1. polar orthorhombic ZrO2 (space group 29) with cation-site La at 12.5% and compensating O vacancies on 3.12% of the O sublattice, clamped to the polar phase's (001) plane at -2% biaxial strain, in its own lowest orientation, one quasi-random Zr28La4O62 cell: HSE06 on r²SCAN+rVV10 geometries (remark: not checked against measurements; the best-oriented polar phase is strongly distorted) energy with respect to the monoclinic-phase film -20.7 meV per formula unit